Computed values

When the (11-20) facet of trigonal MgPbSnS3 (space group P3m1) (7.9 Å thick film) is calculated with DFT-LDA (remark: doubtful: it includes the strain energy of another functional's geometry), the surface energy is 0.51 J/m2.